a-HfO2 with a surface OH coverage of 6.7 per nm², reaction C5H7O2* + H2O → Hacac + OH* at a full inhibitor layer of acetylacetone (enol) (bound by Hacac + OH* → C5H7O2* + H2O; 3.3 per nm²), 1.19 nm² cell, gas at 10 Pa by transition-state theory on optB88-vdW//r²SCAN+rVV10 (remark: r2SCAN+rVV10 missed its lab check on layers' densities and losses; a lower path may exist; one patch of a glass that a learned potential made; the loss may only thin the layer; the saddle may be that of another motion) → log10 of the net rate per site in s⁻¹, ignoring competing reactions (150 °C) -12.7, log10 of the net rate per site in s⁻¹, ignoring competing reactions (250 °C) -10.1, log10 of the net rate per site in s⁻¹, ignoring competing reactions (350 °C) -8.3, log10 of the net rate per site in s⁻¹, ignoring competing reactions (450 °C) -7.0
amorphous Si3N4 bearing 4.3 fluorine atoms and 4.3 NH groups per square nanometer, reaction Hf(MeCp)2Me(OMe) → Hf(MeCp)2(OMe)* + Me* (opening one of the surface's Si-N bonds; Hf(MeCp)2Me(OMe) = methoxo(methyl)bis(methylcyclopentadienyl)hafnium), 1.16 nm² cell, gas at 10 Pa by transition-state theory on HSE06-D3(BJ)//r²SCAN+rVV10 (remark: r2SCAN+rVV10 missed its lab check on sticking probabilities; its edge-sharing tetrahedra may be unusually reactive; one patch of a glass that a learned potential made; the product can fall back, so it assumes a further step that takes 1 s; the saddle may be that of another motion; the slab has a lower form; with estimated vibrations) → log10 of the net rate per site in s⁻¹, ignoring competing reactions (150 °C) -7.1, log10 of the net rate per site in s⁻¹, ignoring competing reactions (250 °C) -6.7, log10 of the net rate per site in s⁻¹, ignoring competing reactions (350 °C) -7.5, log10 of the net rate per site in s⁻¹, ignoring competing reactions (450 °C) -8.9
a-SiO2 with a surface OH coverage of 4.1 per nm², reaction [C7H5O2]* + MoCl5 → Cl* + [C7H5O2]MoCl4 at a full inhibitor layer of benzoic acid (bound by PhCOOH + OH* → C7H5O2* + H2O; 3.4 per nm²), less one molecule per cell,, 1.45 nm² cell, gas at 10 Pa by transition-state theory on optB88-vdW//r²SCAN+rVV10 (remark: not checked against measurements; one patch of a glass that a learned potential made; the slab has a lower form; with estimated vibrations) → log10 of the net rate per site in s⁻¹, ignoring competing reactions (250 °C) -7.9, log10 of the net rate per site in s⁻¹, ignoring competing reactions (400 °C) -6.3, log10 of the net rate per site in s⁻¹, ignoring competing reactions (550 °C) -5.4
bare (110) face of tungsten, reaction [C7H5O2]* + HfCl4 → Cl* + [C7H5O2]HfCl3* at a full inhibitor layer of benzoic acid (bound by PhCOOH → C7H5O2* + ½ H2; 2.0 per nm²), 1.48 nm² cell, gas at 10 Pa by transition-state theory on r²SCAN+rVV10 (remark: not checked against measurements; a higher saddle may lie on the way; from a constrained structure, not a true saddle; the constraint may raise the top; the product can fall back, so it assumes a further step that takes 1 s; with estimated vibrations) → log10 of the net rate per site in s⁻¹, ignoring competing reactions (150 °C) -6.7, log10 of the net rate per site in s⁻¹, ignoring competing reactions (250 °C) -8.1, log10 of the net rate per site in s⁻¹, ignoring competing reactions (350 °C) -9.0
0.25 ML O(hcp)/Ru(0001) in the (2×2) phase, reaction MoCl5 → MoCl4* + Cl* at a full inhibitor layer of aniline (bound by aniline → C6H6N* + ½ H2; 4.0 per nm²), 1.76 nm² cell, gas at 10 Pa by transition-state theory on optB88-vdW//r²SCAN+rVV10 (remark: not checked against measurements; each molecule is taken to wait as the bound ion; from a constrained structure, not a true saddle; the adsorbed precursor is ionized, so this holds only at about one per cell; the product can fall back, so it assumes a further step that takes 1 s; the top may be a constrained point on the way into the layer; with estimated vibrations) → log10 of the net rate per site in s⁻¹, ignoring competing reactions (250 °C) -6.7, log10 of the net rate per site in s⁻¹, ignoring competing reactions (400 °C) -7.6, log10 of the net rate per site in s⁻¹, ignoring competing reactions (550 °C) -8.8
TiN(111) surface with 1 ML of NH at the lattice positions of the next N layer, reaction Ru(tmm)(CO)3 → Ru(tmm)(CO)2* + CO (Ru(tmm)(CO)3 = tricarbonyl(trimethylenemethane)ruthenium), 0.93 nm² cell, gas at 10 Pa by transition-state theory on r²SCAN+rVV10 (remark: this method missed its lab check on sticking probabilities; a product has no bond to the surface, and might desorb) → log10 of the net rate per site in s⁻¹, ignoring competing reactions (150 °C) -13.6, log10 of the net rate per site in s⁻¹, ignoring competing reactions (250 °C) -10.8, log10 of the net rate per site in s⁻¹, ignoring competing reactions (350 °C) -8.9, log10 of the net rate per site in s⁻¹, ignoring competing reactions (450 °C) -7.5
amorphous MoO3 with 4.1 OH per nm² (a model of molybdenum's native oxide), reaction Ru(EtCp)2 → C14H17Ru* + H* (by C-H scission; Ru(EtCp)2 = bis(ethylcyclopentadienyl)ruthenium) at a full inhibitor layer of bis(dimethylamino)dimethylsilane (bound by SiMe2(NMe2)2 + H* → SiC4H12N* + C2H7N; 2.0 per nm²), 1.46 nm² cell, gas at 10 Pa by transition-state theory on rev-vdW-DF2//r²SCAN+rVV10 (remark: not checked against measurements; a structure isn't fully relaxed; from a constrained structure, not a true saddle; its electronic state is in doubt; one patch of a glass that a learned potential made; the product can fall back, so it assumes a further step that takes 1 s; with estimated vibrations) → log10 of the net rate per site in s⁻¹, ignoring competing reactions (150 °C) -15.0, log10 of the net rate per site in s⁻¹, ignoring competing reactions (250 °C) -13.2, log10 of the net rate per site in s⁻¹, ignoring competing reactions (350 °C) -13.3
bare (111) face of platinum, reaction MoO2(acac)2 → C10H13MoO6* + H* (by C-H scission; MoO2(acac)2 = bis(acetylacetonato)dioxomolybdenum), 1.67 nm² cell, gas at 10 Pa by transition-state theory on rev-vdW-DF2//r²SCAN+rVV10 (remark: this method missed its lab check on sticking probabilities; assumes that the H is carried off; its electronic state is in doubt) → log10 of the net rate per site in s⁻¹, ignoring competing reactions (150 °C) 4.2, log10 of the net rate per site in s⁻¹, ignoring competing reactions (250 °C) 4.1, log10 of the net rate per site in s⁻¹, ignoring competing reactions (350 °C) 4.0, log10 of the net rate per site in s⁻¹, ignoring competing reactions (450 °C) 3.4
bare (111) face of copper, reaction C4H10O3P* → C4H9* + HO3P* at a full inhibitor layer of butylphosphonic acid (bound by BuPO3H2 → PC4H10O3* + ½ H2; 5.4 per nm²), 1.48 nm² cell by transition-state theory on rev-vdW-DF2//r²SCAN+rVV10 (remark: r2SCAN+rVV10 missed its lab check on layers' densities and losses; a higher saddle may lie on the way; a surface atom is also pulled from its site; faster ways of decomposing weren't searched; other bonds change too; the product can fall back, so it assumes a further step that takes 1 s; the products may lie far above their lowest places; with estimated vibrations) → log10 of the net rate per site in s⁻¹, ignoring competing reactions (150 °C) -29.6, log10 of the net rate per site in s⁻¹, ignoring competing reactions (250 °C) -24.0